We ran r2SCAN on the Al<sub>2</sub>N<sub>2</sub>O<sub>3</sub>SiSr(010) surface in P2<sub>1</sub>2<sub>1</sub>2<sub>1</sub>, #19 and found that its valence band maximum below the vacuum level is 4.47 eV.

When the (01-12) surface of delafossite LaCuO2 in R-3m is calculated with r²SCAN+rVV10, the valence band maximum below the vacuum level is 4.14 eV.

We ran r2SCAN on the CdMgSSe(110) surface in Pna2<sub>1</sub>, #33 and found that its valence band maximum below the vacuum level is 6.46 eV.

When the (001) surface of Ba2CuO3 in Immm is calculated with r2SCAN, the valence band maximum below the vacuum level is 2.00 eV.

We ran r²SCAN+rVV10 on the (110) surface of Al2MoO6 in P42/mnm and found that its valence band maximum below the vacuum level is 7.51 eV.

When the (0001) surface of Ca3AlN3 in P63/m is calculated with r2SCAN, the valence band maximum below the vacuum level is 4.06 eV.

When the (100) surface of Sb2TeS5 in Cmcm is calculated with r²SCAN+rVV10, the valence band maximum below the vacuum level is 5.53 eV.

When the trizinc diarsenate(011) surface in P2<sub>1</sub>/c, #14 is calculated with r²SCAN+rVV10, the valence band maximum below the vacuum level is 8.03 eV.

We ran r2SCAN on the strontium thiocyanate(100) surface in C2/c, #15 and found that its valence band maximum below the vacuum level is 6.67 eV.

When the N<sub>3</sub>WY(110) surface in C2/c, #15 is calculated with r2SCAN, the valence band maximum below the vacuum level is 5.40 eV.

We ran r²SCAN+rVV10 on the ZnC<sub>4</sub>H<sub>2</sub>O<sub>4</sub>·2H<sub>2</sub>O(010) surface in Cc, #9 and found that its valence band maximum below the vacuum level is 6.30 eV.

We ran r2SCAN on the La<sub>2</sub>O<sub>5</sub>Sr<sub>2</sub>(110) surface in Cmce, #64 and found that its valence band maximum below the vacuum level is 4.41 eV.

When the GeIO<sub>6</sub>Rb(0001) surface in P312, #149 is calculated with r2SCAN, the valence band maximum below the vacuum level is 5.14 eV.

When the La<sub>2</sub>O<sub>5</sub>Zn<sub>2</sub>(010) surface in Cc, #9 is calculated with r2SCAN, the valence band maximum below the vacuum level is 4.42 eV.

We ran r²SCAN+rVV10 on the K<sub>3</sub>SbTe<sub>3</sub>(100) surface in P2<sub>1</sub>3, #198 and found that its valence band maximum below the vacuum level is 4.36 eV.

We ran r²SCAN+rVV10 on the neodymium sulfoiodide(0001) surface in R-3m, #166 (remark: 4f levels left out) and found that its valence band maximum below the vacuum level is 6.67 eV.

We ran r2SCAN on the BaO<sub>4</sub>Si<sub>3</sub>(10-10) surface in P-62c, #190 and found that its valence band maximum below the vacuum level is 2.11 eV.

We ran r²SCAN+U on the (2-21) surface of ZnNi9O10 in P-1 and found that its valence band maximum below the vacuum level is 5.15 eV.

When the AsS<sub>3</sub>Sb(010) surface in P2<sub>1</sub>/c, #14 is calculated with r²SCAN+rVV10, the valence band maximum below the vacuum level is 5.90 eV.

We ran r2SCAN on the (110) surface of PtCrSbO6 in P42nm and found that its valence band maximum below the vacuum level is 6.74 eV.

We ran r2SCAN on the IrSiTe(001) surface in Pbca, #61 and found that its valence band maximum below the vacuum level is 5.48 eV.

When the (110) surface of InCl3 in Cmcm is calculated with r2SCAN, the valence band maximum below the vacuum level is 8.31 eV.

When the AgCu<sub>2</sub>S<sub>4</sub>Sb(001) surface in I-42m, #121 is calculated with r2SCAN, the valence band maximum below the vacuum level is 5.25 eV.

When the Mg<sub>2</sub>N<sub>3</sub>Ta(10-1) surface in C2/m, #12 is calculated with r2SCAN, the valence band maximum below the vacuum level is 4.51 eV.

When the (10-10) surface of K6MgO4 in P63mc is calculated with r²SCAN+rVV10, the valence band maximum below the vacuum level is 1.78 eV.

We ran r2SCAN on the olivine-type Mg<sub>2</sub>S<sub>4</sub>Si(100) surface in Pnma, #62 and found that its valence band maximum below the vacuum level is 6.77 eV.

When the CdCuO<sub>4</sub>V(010) surface in Cmcm, #63 is calculated with r²SCAN+U+rVV10, the valence band maximum below the vacuum level is 6.23 eV.

We ran PBEsol on the BeGa<sub>2</sub>S<sub>4</sub>(103) surface in I-42m, #121 and found that its valence band maximum below the vacuum level is 6.67 eV.

When the HgMg<sub>2</sub>S<sub>4</sub>Zn(102) surface in I-42m, #121 is calculated with r2SCAN, the valence band maximum below the vacuum level is 6.46 eV.

We ran r²SCAN+rVV10 on the Ag<sub>3</sub>CsTe<sub>2</sub>(001) surface in C2/m, #12 and found that its valence band maximum below the vacuum level is 2.35 eV.

We ran r2SCAN on the Ge<sub>7</sub>MgSc<sub>16</sub>Se<sub>32</sub>(100) surface in P-43m, #215 and found that its valence band maximum below the vacuum level is 4.97 eV.